With DFT-PBEsol, we obtain for GaAl2P3 [P3m1] a bulk modulus of 86 GPa.
Calculations on NiPdGe2 [Pmn21] with MACE-MPA-0 (machine-learned potential) yield a bulk modulus of 119 GPa.
Calculations on ordered Sb2Se0.5Te2.5 [C2/m] with PET-OMat-S+D3(BJ) (machine-learned potential) yield a bulk modulus of 32 GPa.
With MEAM (force field), we obtain for Si3C5 [P-43m] a bulk modulus of 191 GPa.